DFT results

HSE06 run on orthorhombic barium metatantalate (Pbam) finished: calculated band-gap energy = 4.47 eV; vs observed: BaTa2O6 (orthorhombic): band gap = 4.1 eV
HSE06 run on trigonal SrPbMg₂O₂S₂ (P3m1) finished: calculated band-gap energy = 3.58 eV
r2SCAN run on L21 ScCu₂In, under biaxial strain of -2% in the (001) plane finished: calculated band-gap energy = 0.00 eV
HSE06 run on tetragonal HfPtGe₂ (P4/nmm) finished: calculated band-gap energy = 0.00 eV
HSE06 run on trigonal Au₄Ge₄Bi₃Sb (P3m1) finished: calculated band-gap energy = 0.00 eV
PBEsol+SOC run on orthorhombic Mg₅TiAl₂ (C222) finished: calculated band-gap energy = 0.00 eV
LDA+U+SOC run on cubic Sc₃GaO (Pm-3m) finished: calculated band-gap energy = 0.00 eV
r2SCAN+rVV10 run on LaLu3S8 (P1) finished: calculated band-gap energy = 2.09 eV
HISS run on RaPbSeO6 (P312) finished: calculated band-gap energy = 3.70 eV
r2SCAN run on monoclinic MgCdZn₂TeS₃ (Cm) finished: calculated band-gap energy = 1.69 eV
HSE06 run on trigonal ordered ZnS₀.₂₅Se₀.₇₅ (P3m1), under biaxial strain of -1.5% in the (0001) plane finished: calculated band-gap energy = 2.45 eV
evGW@r2SCAN run on orthorhombic In₂GaAl₂As₅ (Imm2) finished: calculated band-gap energy = 1.59 eV
LDA run on rhombohedral MoTiCN (R3m), 7.5 GPa finished: calculated band-gap energy = 0.00 eV
r2SCAN run on orthorhombic Hf₃VCN₃ (Pmmm) finished: calculated band-gap energy = 0.00 eV
HSE06 run on tetragonal Ir₅Rh (P4/mmm) finished: calculated band-gap energy = 0.00 eV
HSE06 run on tetragonal HfZr₂TiO₈ (P-42m), under biaxial strain of -0.5% in the (100) plane finished: calculated band-gap energy = 5.14 eV